Simulation summary

At the PBE+D3 level, Cd4TeSe2S (P-42m, #111) shows a harmonic mean of the directional hole effective masses of 0.157 m0.
At the r2SCAN+D3(BJ) level, a sheet of WSSe (P-3m1) (4 layers) shows a harmonic mean of the directional hole effective masses of 0.685 m0.
According to optB86b-vdW, a freestanding sheet of Sn4TeS3Se4 (P3m1, #156) (2 layers) has a harmonic mean of the directional hole effective masses of 0.414 m0.
According to PBEsol, Ca2MgCdF8 (Pmm2, #25) (remark: doubtful) has a harmonic mean of the directional hole effective masses of 3.295 m0.